Compound, Symmetry, System, Method, Remark, Result, lab value
yttrium orthoscandate (YScO3), P63/mmc, uniaxial strain ε = +0.8% along [1-100], DFT (PBE), -, strain energy 0.428 meV/atom; uniaxial stress (tension positive) 1.363 GPa, -
indium(II) sulfide (InS), Fm-3m, -, DFT (PBE), doubtful: it includes the strain energy of another functional's geometry, E_form -0.40 eV per atom, InS (Pnnm): formation enthalpy = -33 kcal/mol (298 K)
ordered Sn0.25Si0.25Ge0.5, Pmm2, -, DFT-LDA, "doubtful: the k-mesh, or the interpolation on it, may be too coarse", "near-Fermi-level density of states (DOS, window half-width ≈ 0.2 eV) 0.366 states/eV per atom", -
LaLuAl2O6, I-42m, biaxially strained by +2.4% in the (100) plane, DFT (PBEsol), -, calculated E_g (direct) 3.563 eV, -